Computed values

low-density a-InGaZnO4 model with ρ = 4.75 g·cm⁻³, Ga atom (bonded to 4 O; 3.27 Å from the defect) at interstitial H (charge -1; as H on metal; nearest metals Zn at 1.7 Å, In at 1.8 Å, Zn at 2.9 Å, In at 3.2 Å and Ga at 3.3 Å) by r2SCAN (remark: not checked against measurements; a learned potential made the glass; usually not the lowest form at this charge; without the cell's charged background, about 0.2 eV higher per unit of positive charge; with the core hole its sign may differ) -> initial-state contribution to the Ga 1s binding energy shift from the average over Ga atoms in the defect-free film -0.37 eV, Ga 1s binding energy shift in the initial-state approximation, relative to the same atom without the defect -0.46 eV